Calculated properties

- Eu$_{3}$GdO$_{4}$Cl$_{4}$ [No. 25]: DFT (r2SCAN) volume 17.7 Å^3/atom
- WRh$_{2}$Pt [No. 139]: DFT (r2SCAN) DOS at the Fermi level (SOC included) 0.76 per eV per atom, cohesive energy E$_{c}$ including the spin-orbit interaction 6.05 eV atom⁻¹
- Sc$_{3}$PdN [No. 63]: DFT (r2SCAN) saturation magnetisation μ_0M_s 0.095 T, spin polarization P at the Fermi energy 27 %
- Ca(BF4)2 [R-3]: hybrid DFT (HSE06) calculated band gap 11.00 eV
- AgIrS$_{2}$ [No. 13]: r2SCAN shifted to the HSE06 gap refractive index along the b axis at 589 nm 3.82, refractive index n for 589 nm light polarised at 11° to the c axis 3.94, index of refraction at 20° to the a-axis for a wavelength of 589 nm 4.16
- CuMnTeSe [No. 160]: r2SCAN+rVV10 g(E$_{F}$) 0.45 per eV per atom
- Mg$_{2}$HfO$_{4}$ [No. 12]: DFT (r2SCAN) electron density-of-states effective mass 0.58 m_e, effective conduction band density of states (300 K) 1.1e+19 per cm³, energy offset of the second conduction band from the first 1.18 eV, valence-band hole effective mass 1.1 m_e, hole DOS mass m$_{dh}$ 1.6 m_e, valence band effective density of states N$_{v}$ at room temperature 5.3e+19 per cm³
- Cs$_{2}$TlSbCl$_{6}$ [No. 225]: r2SCAN+rVV10 ΔE$_{f}$ -1.64 eV atom⁻¹